With DFT-PBEsol, we obtain for zinc silicon nitride (space group P3m1, No. 156) (under 1.5 GPa pressure) a hole mass (harmonic mean over directions) of 0.633 m_e. Calculations on B2 AuZn (+1% [111] uniaxial strain) with DFT-PBEsol yield a lowest optical phonon at the zone centre (negative if imaginary) of 134.5 cm⁻¹.